First-principles data

Compound, Symmetry, System, Functional, Substitution energy [eV]
Ruddlesden-Popper Ba2ZrO4, No. 139, "Ir at the Zr position (Ir(Zr)), on 1 of 5 sublattice sites", PET-OMat-S+D3(BJ) (machine-learned potential), 8.2